Calculated properties

According to r²SCAN on r²SCAN+rVV10 geometries, a surface Hf atom (bonded to 6 O, and to O of the adsorbate; 2.0 Å below the adsorbate-free surface's top heavy atom) beside intact adsorbed iPrOH on hydroxylated m-HfO2(-111) with 2.3 terminal OH, 2.3 bridging OH and 2.3 H2O per nm² (coverage 0.76 per nm²) has a Bader atomic charge q(Hf) in the electronic ground state of 2.67 e and a Hf Bader charge (core-hole state, incl. hole charge) of 2.82 e.